InNi<sub>2</sub>Ta (space group Fm-3m, #225) by AM05 → D(E) averaged from about 0.2 eV below to about 0.2 eV above E<sub>F</sub> 0.591 states/eV per atom, mean carrier speed at the Fermi energy 3.616 10⁵ m/s
A15 Mo<sub>3</sub>Sn (space group Pm-3n, #223), -2% biaxial strain parallel to (001) by HISS → D(E) averaged from about 0.2 eV below to about 0.2 eV above E<sub>F</sub> 0.448 states/eV per atom, strain energy E<sub>s</sub> 23.15 meV/atom, average in-plane normal stress (+ tensile, − compressive) -11.83 GPa
LuSc2S4 (space group C2/m) by r²SCAN+SOC → D(E) averaged from about 0.2 eV below to about 0.2 eV above E<sub>F</sub> 0.295 states/eV per atom
In2B2P3As (space group P-4m2) by OFR2 → D(E) averaged from about 0.2 eV below to about 0.2 eV above E<sub>F</sub> 0.110 states/eV per atom
AsFe<sub>2</sub>LaSb (space group Cmcm, #63) by DFT-PBEsol → D(E) averaged from about 0.2 eV below to about 0.2 eV above E<sub>F</sub> 0.953 states/eV per atom, degree of spin polarisation around E<sub>F</sub> -49.11 %, maximum atom-resolved spin moment 1.830 μB
hcp aluminium, [1-100]–[0001] shear strain: +1.2% by DFT-HSE06 → D(E) averaged from about 0.2 eV below to about 0.2 eV above E<sub>F</sub> 0.372 states/eV per atom, mean carrier speed at the Fermi energy 16.49 10⁵ m/s, strain energy E<sub>s</sub> 0.370 meV/atom, shearing stress (τ) 0.397 GPa
PtWZr<sub>6</sub> (space group I4/mmm, #139) by optB88-vdW → D(E) averaged from about 0.2 eV below to about 0.2 eV above E<sub>F</sub> 1.142 states/eV per atom
Cu<sub>6</sub>ScY (space group P4/mmm, #123) by DFT-PBEsol → D(E) averaged from about 0.2 eV below to about 0.2 eV above E<sub>F</sub> 0.581 states/eV per atom
Hf<sub>2</sub>S<sub>4</sub>SeSnTe (space group Cm, #8) by rVV10 → D(E) averaged from about 0.2 eV below to about 0.2 eV above E<sub>F</sub> 0.243 states/eV per atom
AgAl<sub>4</sub>Cu<sub>2</sub> (space group Cmmm, #65) by DFT (LDA) → D(E) averaged from about 0.2 eV below to about 0.2 eV above E<sub>F</sub> 0.292 states/eV per atom
AlPt<sub>3</sub> (space group Fm-3m, #225) by AM05 → D(E) averaged from about 0.2 eV below to about 0.2 eV above E<sub>F</sub> 0.582 states/eV per atom, mean carrier speed at the Fermi energy 4.228 10⁵ m/s
LaScC (space group Pmmn) by DFT-PBEsol → D(E) averaged from about 0.2 eV below to about 0.2 eV above E<sub>F</sub> 1.082 states/eV per atom, G<sub>H</sub> 21.16 GPa, Young's modulus (Voigt–Reuss–Hill average) 54.65 GPa, directionally averaged resistivity–mean free path product 17.60 10⁻¹⁶ Ω m², polycrystalline Poisson's ratio ν (Hill average) 0.291, isotropic aggregate V<sub>P</sub> 3.837 km/s
InZnZr<sub>2</sub> (space group Cmmm, #65) by MS0 → D(E) averaged from about 0.2 eV below to about 0.2 eV above E<sub>F</sub> 0.689 states/eV per atom, mean carrier speed at the Fermi energy 3.620 10⁵ m/s
CoGa<sub>2</sub>Nb (space group P4/mmm, #123) by r²SCAN+rVV10 → D(E) averaged from about 0.2 eV below to about 0.2 eV above E<sub>F</sub> 0.371 states/eV per atom, mean carrier speed at the Fermi energy 5.370 10⁵ m/s, degree of spin polarisation around E<sub>F</sub> -1.64 %, maximum atom-resolved spin moment 0.810 μB
CoLu<sub>2</sub>Ni<sub>3</sub> (space group R-3m, #166) by DFT (LDA) → D(E) averaged from about 0.2 eV below to about 0.2 eV above E<sub>F</sub> 1.072 states/eV per atom, degree of spin polarisation around E<sub>F</sub> -23.70 %, maximum atom-resolved spin moment 0.401 μB
ScS (space group P-6m2) by optB88-vdW → D(E) averaged from about 0.2 eV below to about 0.2 eV above E<sub>F</sub> 1.405 states/eV per atom, mean carrier speed at the Fermi energy 2.095 10⁵ m/s
P<sub>5</sub>Ti<sub>4</sub> (space group I4/m, #87) by DFT (LDA) → D(E) averaged from about 0.2 eV below to about 0.2 eV above E<sub>F</sub> 0.410 states/eV per atom
Se<sub>6</sub>SnTaTi (space group P3m1, #156), +2% biaxial strain parallel to (10-10) by BEEF-vdW → D(E) averaged from about 0.2 eV below to about 0.2 eV above E<sub>F</sub> 0.394 states/eV per atom, strain energy E<sub>s</sub> 3.147 meV/atom, average in-plane normal stress (+ tensile, − compressive) 1.010 GPa
Mn2CuGe (space group P4/mmm) by r²SCAN+SOC → D(E) averaged from about 0.2 eV below to about 0.2 eV above E<sub>F</sub> 0.667 states/eV per atom, maximum atom-resolved spin moment 3.260 μB, largest orbital moment magnitude on any atom 0.007 μB
BaInAl2Ge (space group Imm2) by optB88-vdW → D(E) averaged from about 0.2 eV below to about 0.2 eV above E<sub>F</sub> 0.362 states/eV per atom
CaGaLaSi (space group Amm2, #38) by DFT-r2SCAN → D(E) averaged from about 0.2 eV below to about 0.2 eV above E<sub>F</sub> 0.376 states/eV per atom, mean carrier speed at the Fermi energy 3.337 10⁵ m/s, polarization-averaged intraband plasma energy 2.211 eV, directionally averaged resistivity–mean free path product 39.02 10⁻¹⁶ Ω m²
GeIn<sub>2</sub>STe<sub>2</sub> (space group P3m1, #156) by DFT-HSE06 → D(E) averaged from about 0.2 eV below to about 0.2 eV above E<sub>F</sub> 0.108 states/eV per atom
MoPd5 (space group P-62m) by DFT-r2SCAN → D(E) averaged from about 0.2 eV below to about 0.2 eV above E<sub>F</sub> 0.936 states/eV per atom, polarization-averaged intraband plasma energy 3.084 eV, ab-plane unscreened plasma frequency 3.029 eV, c-axis unscreened plasma energy 3.191 eV, directionally averaged resistivity–mean free path product 13.82 10⁻¹⁶ Ω m², basal-plane ρλ 14.26 10⁻¹⁶ Ω m²
Al<sub>3</sub>Cu<sub>2</sub>PdSc<sub>2</sub>Zr (space group Amm2, #38) by DFT-r2SCAN → D(E) averaged from about 0.2 eV below to about 0.2 eV above E<sub>F</sub> 0.640 states/eV per atom